{"compound": "monoclinic ZrO2", "space_group": "P21/c", "system": "La on Zr's site next to Nb on Zr's site, charge -1, spin 1/2, about C1 symmetry, nucleus: Zr with 7 O at 2.06 to 2.27 Å, 3.4 Å from the atom with the most spin", "method": "PBEsol on HSE06 geometries", "remark": "hardly checked against measurements for such a metal; the isotropic part is numerically unsure by about 3 MHz; the isotropic part lacks core polarization", "isotropic ⁹¹Zr HFCC [MHz]": -12.4}
{"compound": "the aqueous equilibrium [Hf(OH)4(H2O)2] + C4H6O4 ⇌ [Hf(C4H4O4)(OH)2(H2O)2] + 2 H2O", "system": "ligand, in any protonation state: succinate", "method": "ωB97M-V/SMD//B3LYP-D4 with no outer waters", "remark": "not checked against measurements, and ωB97M-V/SMD's mean absolute error on binding constants is 9.3 log units", "log K at 25 °C": 7.6, "ΔG° of reaction at 25 °C [kJ/mol]": -43.3}
{"compound": "scandium trialuminide", "space_group": "Pm3̄m, #221", "system": "L12 phase, under P = 4 GPa, tensile loading along [100], remaining stress components relaxed, stress and strain referred to the hydrostatically compressed state", "method": "r²SCAN", "remark": "past the first instability in r2SCAN", "ρv² of the slowest elastic wave at 15% elongation [GPa]": 0.5, "ρv² of the slowest elastic wave at 25% elongation [GPa]": 4.6}
{"compound": "zinc blende Si₀.₅Ge₀.₅", "system": "point defect Se(Si), an ordered alloy, charge +1, spin 1/2, about Td symmetry, nucleus: Ge with 4 Si at 2.40 Å, 7.69 Å from the atom with the most spin, mean of 12 alike", "method": "HSE06", "remark": "the isotropic part lacks core polarization", "⁷³Ge hyperfine principal value A_1 (ordered by increasing magnitude) [MHz]": -1.44, "⁷³Ge A-tensor principal component (second largest in magnitude) [MHz]": -1.56, "largest-magnitude principal value of the ⁷³Ge hyperfine tensor [MHz]": -1.80}
{"compound": "α-quartz silicon dioxide", "system": "(C(O)–Naᵢ) defect complex, charge 0, spin 1/2, about C1 symmetry, nucleus: Si with 3 O at 1.60 to 1.65 Å and 1 C at 1.85 Å, part of the defect, 1.85 Å from the atom with the most spin", "method": "DD-PBE0 on HSE06 geometries", "Voronoi spin population of the atom [electrons]": 0.014}
{"compound": "m-hafnium dioxide", "system": "(Sc(Hf)–Zr(Hf)) defect complex, charge +1, spin 1, about C1 symmetry, nucleus: Sc with 7 O at 2.11 to 2.21 Å, part of the defect, 2.16 Å from the atom with the most spin", "method": "PBEsol on HSE06 geometries", "remark": "transition-metal guests' couplings missed their lab check", "Fermi contact hyperfine coupling of ⁴⁵Sc [MHz]": -9.25, "anisotropic hyperfine constant b of ⁴⁵Sc (A∥ = a + 2b) [MHz]": 0.45}
{"compound": "OH/NH-terminated β-Si₃N₄(0001) with 6.0 OH nm⁻² and 6.0 NH nm⁻²", "system": "C atom (in C12H33N4Zr; bonded to 3 H and C; C-C 1.51 Å) of reacted Zr(NEtMe)4 (turned into C12H33N4Zr (with H from the slab, on O)), at a coverage of 0.67/nm²", "method": "r²SCAN ΔSCF on r²SCAN+rVV10 geometries", "remark": "its lab check passed, but had no case like this; the surface is metastable, as it has a lower form; other products may be lower", "binding energy E_b of the carbon 1s level with respect to the vacuum level of the surface without adsorbates (calibrated to one measured line) [eV]": 290.66}
{"compound": "reconstructed β-Ga₂O₃(010) without any termination", "system": "recoil ejection of Ga from the surface, 50° off-normal (outward) kick at a random open azimuth to the Ga with 4 Ga-O bonds to the surface, height 0.29 Å below the highest atom, 20.55 eV, one trajectory, 1.37 nm² cell, 0 K", "method": "r²SCAN molecular dynamics", "magnetic moment from the spin density inside the Ga's atomic spheres at a simulation time of 11.1 fs [Bohr magnetons]": 0.00, "magnetic moment from the spin density inside the Ga's atomic spheres at a simulation time of 23.45 fs [Bohr magnetons]": 0.28, "magnetic moment from the spin density inside the Ga's atomic spheres at a simulation time of 35.25 fs [Bohr magnetons]": 0.00, "magnetic moment from the spin density inside the Ga's atomic spheres at a simulation time of 49.18 fs [Bohr magnetons]": 0.01, "magnetic moment from the spin density inside the Ga's atomic spheres at a simulation time of 65.44 fs [Bohr magnetons]": 0.00, "magnetic moment from the spin density inside the Ga's atomic spheres at a simulation time of 80.62 fs [Bohr magnetons]": 0.00}
{"compound": "V_O with added F near the a-Al₂O₃/a-SiO₂ interface", "system": "d_int = 0.5 Å (in a-Al₂O₃, from interface #2)", "method": "HSE06", "remark": "one site in one model; shallow levels aren't counted", "most stable defect charge state with the Fermi energy at the amorphous Al₂O₃ valence-band edge [e]": 1, "stable charge q with the Fermi energy at the amorphous Al₂O₃ conduction-band edge [e]": -1}
{"compound": "Sb-doped 2H-MoTe₂ (P63/mmc, 6.25% of Te sites substituted, 1.6×10²¹ cm⁻³)", "system": "ordered uncharged dopants in a bulk layered crystal, r2SCAN+rVV10-optimized lattice of the undoped material, spin-orbit effects ignored", "method": "TASK on r²SCAN+rVV10 geometries", "remark": "the same calculation in HSE06 missed its lab check", "conductivity effective mass along c for the undoped host with rigid bands at the same hole concentration [m₀]": 2.56, "hole optical effective mass perpendicular to c from the rigid bands of the pristine host at equal carrier density [m₀]": 1.01}
{"compound": "thermal ALD of Cu on Cu(111) from Cu(hfac)2, then O2, then H2", "system": "doses: 10 Pa for 2 s then 100 Pa for 10 s then 100 Pa for 10 s, with 5 s purges, hfac: hexafluoroacetylacetonate", "method": "a mean-field microkinetic model on RPBE//rev-vdW-DF2 (worse than guessing on published processes)", "remark": "this model missed its lab check; the precursor already loosens a ligand as it lands; the model has no sink for the precursor's carbon, so any that stays limits growth; saturation is unsure, as dense layers rebuild the surface; no growth of Cu; that may be false, as this functional puts deposition too far uphill", "net GPC (Cu, 300 °C) [atoms/nm²]": 0.00, "net GPC (Cu, 400 °C) [atoms/nm²]": 0.00}
{"compound": "P21/c monoclinic phase of Hf₀.₅Zr₀.₅O₂ with Sr dopants at 6.25% of cation sites and charge-neutralizing O vacancies at 3.12% of sites", "system": "in-plane lattice fixed to the polar phase's (001) plane at +2% biaxial strain, most stable orientation of this phase, one Hf₁₅Zr₁₅Sr₂O₆₂ special quasirandom structure", "method": "r²SCAN+rVV10", "remark": "not checked against measurements", "energy relative to the polar o-phase (Pca2_1) film [meV per formula unit]": -37.3}
{"compound": "amorphous oxide with a metal composition of In:Ga:Zn = 5:1:3", "system": "Ga atom (neighbours O at 1.81, 1.82 and 1.85 Å; H at 1.65 Å; nearest metal Zn at 3.07 Å; 1.65 Å from the defect) at an O vacancy holding one H (charge +1; as H on metal; the missing O was bonded to 1 In, 1 Ga and 1 Zn; nearest metals Ga at 1.7 Å, Zn at 1.8 Å, In at 2.3 Å, Zn at 3.4 Å and In at 3.5 Å)", "method": "LAK on r²SCAN geometries", "remark": "such values missed their lab check; a learned potential made the glass", "⁷¹Ga quadrupolar coupling constant C_Q [MHz]": 14.6, "asymmetry parameter η of the electric field gradient tensor": 0.84}
{"compound": "amorphous oxide with a metal composition of In:Ga:Zn = 2:3:1", "system": "Ga atom (bonded to 4 O; to 5 O without the defect; 2.68 Å from the defect) at interstitial H (charge +1; as a hydroxyl; nearest metals Ga at 2.4 Å, Ga at 2.7 Å, Ga at 2.7 Å, Ga at 3.4 Å and In at 3.5 Å)", "method": "r²SCAN", "remark": "such values missed their lab check; a learned potential made the glass", "⁷¹Ga quadrupolar coupling constant C_Q [MHz]": 23.0, "asymmetry parameter η of the electric field gradient tensor": 0.60}
{"compound": "monoclinic HfO₂(001) sandwiched between Ti₃AlC(001) electrodes", "system": "O atom (bonded to 4 Hf at 2.11 to 2.37 Å; 3.7 Å from the defect's centre; 4.3 Å into the monoclinic HfO2(001) from the electrode's outer plane) at H on O's site (1.6 Å into the monoclinic HfO2(001) from the electrode's outer plane) in a stack", "method": "LAK ΔSCF on r²SCAN geometries", "remark": "atoms' shifts narrowly missed their lab check; one small model of the interface; the stack's own moments are left out; the oxide's binding energies are probably too high", "O 1s XPS peak position in binding energy (E_F = 0, calibrated to one measured peak) [eV]": 531.67}
{"compound": "Ga7AlAs8", "space_group": "F-43m", "system": "Ge on As's site, an ordered alloy, on the 16e site with 4 Ga neighbours at a mean 2.46 Å, with the pure elements as reservoirs", "method": "rev-vdW-DF2 with HSE06 band edges", "remark": "not checked against measurements", "midgap formation energy [eV]": 0.91, "q minimizing the formation energy E_f(q) at E_F = E_g/2 above the VBM [e]": -1}
{"compound": "wurtzite GaN", "space_group": "P63mc", "system": "La on Ga's site, charge +1, 1 unpaired electron, no free-carrier scattering, 1e20 defects/cm³", "method": "PBEsol (partly with r²SCAN force constants) + T-matrix and Boltzmann transport", "remark": "the same calculation in r2SCAN missed its lab check on dopants that give free carriers; the defect's scattering is probably a little low; leaves out scattering by the defect's spin or reorientation; rough, as its electronic state depends on the k-points; sensitive to a small gap between the defect's levels", "mean defect scattering rate of 1 THz phonons [ns⁻¹]": 1.4, "mean defect scattering rate of 1.5 THz phonons [ns⁻¹]": 85, "mean defect scattering rate of 2 THz phonons [ns⁻¹]": 160, "mean defect scattering rate of 3 THz phonons [ns⁻¹]": 66, "mean defect scattering rate of 4 THz phonons [ns⁻¹]": 55, "mean defect scattering rate of 6 THz phonons [ns⁻¹]": 57}
{"compound": "Ru at the (114)[11̄0] Σ9 STGB of fcc Rh", "system": "replacing Rh, 0.82 solute atoms per nm²", "method": "r²SCAN + Landauer transport", "remark": "this method missed its lab check on pure metals' clean boundaries; may not be converged", "Δγ_GB (specific resistance change from the clean GB) [fΩ m²]": 0.007, "RA product [fΩ m²]": 0.416, "average reflection probability R [%]": 49.7, "ballistic Landauer conductance per unit area [×10¹⁵ S/m²]": 1.194}
{"compound": "interstitial carbon near the 4H-SiC(11̄00)/SiO₂ interface", "system": "0.6 Å past interface 2 into the amorphous SiO₂, for q = +2 bound to 1 O + 1 Si, for q = -2 bound to 3 Si", "method": "TASK", "remark": "one site in one model; the same calculation in HSE06 missed its lab check", "+1/0 CTL referenced to the 4H-SiC VBM [eV]": 0.51}
{"compound": "CuAu-ordered Ga₀.₅Al₀.₅As", "space_group": "P4̄m2, #115", "system": "point defect Ni(Al), atomically ordered alloy", "method": "r²SCAN", "number of unpaired electrons per defect of charge 0": 3, "number of unpaired electrons per defect of charge -1": 2, "number of unpaired electrons per defect of charge -2": 1, "Ni local moment for q = 0 (PAW sphere) [Bohr magnetons]": 1.27, "Ni local moment for q = -1 (PAW sphere) [Bohr magnetons]": 1.16, "Ni local moment for q = -2 (PAW sphere) [Bohr magnetons]": 0.73}
{"compound": "zinc-blende InP", "space_group": "F-43m", "system": "Na on In's site, charge -1, spin 1/2, about C3v symmetry, nucleus: Na with 4 P at 2.66 to 2.79 Å, part of the defect, 2.79 Å from the atom with the most spin", "method": "PBEsol on HSE06 geometries", "e²qQ/h for ²³Na [MHz]": 1.58, "Voronoi spin population of the atom [electrons]": 0.041}
{"compound": "RhAl", "space_group": "Pm-3m", "system": "Au migration by the vacancy mechanism, on Rh's site, paired with a vacancy of Rh", "method": "PBEsol on r²SCAN geometries", "remark": "the same calculation in r2SCAN missed its lab check; an upper bound", "extrinsic diffusion activation energy (fixed vacancy concentration) [eV]": 3.20}
{"compound": "interstitial H near the interfaces of ZrO₂ on an interfacial SiO₂ layer on Si(001)", "system": "0.7 Å into a-SiO₂ from interface 2 (first SiO₂-ZrO₂ interface), bonded to 1 O for q = +1, to 2 Zr for q = -1", "method": "HSE06", "remark": "one site in one model; one charge is only metastable; the H stays a proton, with its electrons on the stack's own atoms; this method missed its lab check; includes rebonding", "total mass-weighted displacement, +1/0 [amu^½ Å]": 11.7}
{"compound": "polar orthorhombic (Pca21) HfO2 with Sr on 3.12% of the cation sites and Nb on 6.25% of the cation sites", "system": "stress-free, one quasi-random Hf29Nb2SrO64 cell, uniform polarization reversal through the tetragonal structure", "method": "r²SCAN+rVV10", "remark": "not checked against measurements", "energy barrier for polarization reversal [meV per formula unit]": 66.8, "ΔE(reversed − initial), same dopant site occupancy [meV per formula unit]": -6.1, "P_s = ΔP/2 along the c axis [μC/cm2]": 54.1}
{"compound": "a shorted capacitor of polar (Pca21) Hf0.5Zr0.5O2 (001) between Mo(110) electrodes", "system": "8 cation planes thick, ordered alloy, bcc Mo strained to fit the film, abrupt single-domain model, polarization counted from cubic fluorite, with Nb in place of all the outermost cations and 1/2 O added for each outermost cation at its top interface, polarized toward the top interface", "method": "PBEsol on r²SCAN+rVV10 geometries", "remark": "not checked against measurements", "electric field across the film thickness (negative when opposing the polarisation) [MV/cm]": 0.9}
{"compound": "the aqueous equilibrium [Fe(C2H7NO)(H2O)4]²⁺ ⇌ [Fe(C2H7NO)(OH)(H2O)2]⁺ + H2O + H⁺", "system": "ligand, in any protonation state: ethanolamine", "method": "r²SCAN-D4/SMD//B3LYP-D4 with 12 explicit outer waters", "remark": "the same calculation in ωB97M-V/SMD missed its lab check; the method's mean absolute error on like measurements is 2.6 log units", "dissociation constant (pKa, 25 °C)": 7.8}
{"compound": "amorphous In-Zn mixed oxide with a molar In-to-Zn ratio of 2:1", "system": "O atom (bonded to 3 In and 1 Zn; 3.86 Å from the defect) at interstitial H (charge -1; as H on metal; nearest metals In at 1.8 Å, In at 1.8 Å, In at 3.2 Å, In at 3.5 Å and In at 3.6 Å)", "method": "r²SCAN", "remark": "such values missed their lab check; a learned potential made the glass; usually not the lowest form at this charge; includes a lasting rearrangement of the glass", "¹⁷O C_Q [MHz]": 1.97, "asymmetry parameter η of the electric field gradient tensor": 0.88}
{"compound": "solid Fe(C9H14P)(C5H5) (C9H14P has SMILES CC(C)(C)[PH+]=C1C=CC=C1)", "system": "molecular crystal structure, sp. gr. P212121, primitive cell containing 4 f.u.", "method": "rev-vdW-DF2", "mean distance between bonded iron and carbon atoms [Å]": 2.037, "min. intermol. C-H dist. [Å]": 2.65, "min. intermol. H-H dist. [Å]": 2.35, "min. intermol. C-C dist. [Å]": 3.57, "min. intermol. Fe-C dist. [Å]": 4.32}
{"compound": "amorphous InGaZnO₄ surface model (OH coverage = 6.9 nm⁻²)", "system": "those unreacted O-H bonds that were held in place (7 per cell) around the step O-H* + ZnEt2 → O-ZnEt* + C2H6, 1.2 nm² per periodic cell", "method": "finite-field PBEsol", "remark": "not checked against measurements; one small patch, and a learned potential made the glass; each bond is taken as a local mode", "total IR absorption intensity of these bonds' stretches in the step's initial state (E-field along the surface normal) [km/mol]": 69}
{"compound": "MgO", "space_group": "Fm-3m", "system": "B on Mg's site next to Ti on Mg's site, charge -1, spin 1, about Cs symmetry, nucleus: O with 5 Mg at 1.98 to 2.06 Å, 4.7 Å from the atom with the most spin", "method": "DD-PBE0 on HSE06 geometries", "¹⁷O isotropic hyperfine coupling constant [MHz]": -3.29, "anisotropic ¹⁷O hyperfine coupling constant b (A∥ = a + 2b) [MHz]": -0.57, "nuclear quadrupole coupling constant of ¹⁷O [MHz]": 1.52, "Voronoi spin population of the atom [electrons]": 0.009}
{"compound": "BH3 adsorbed on Mo(110) precovered with 2.3 (Cp) per nm²", "system": "1.75 nm² cell", "method": "r²SCAN+rVV10//rev-vdW-DF2", "remark": "the same calculation in rev-vdW-DF2 missed its lab check on clean surfaces; the clean surface's cell may differ in width", "change in adsorbate binding energy from the clean surface (positive = weakened, negative = strengthened) [eV]": -0.21}
{"compound": "amorphous Ga-Zn mixed oxide with a molar Ga-to-Zn ratio of 5:1", "system": "O atom (bonded to 3 Ga; 2.73 Å from the defect) at an O vacancy holding one H (charge +1; as H on metal; the missing O was bonded to 3 Ga; nearest metals Ga at 1.8 Å, Ga at 1.8 Å, Ga at 2.0 Å, Zn at 2.9 Å and Ga at 3.0 Å)", "method": "LAK on r²SCAN geometries", "remark": "such values missed their lab check; a learned potential made the glass", "¹⁷O C_Q [MHz]": 3.95}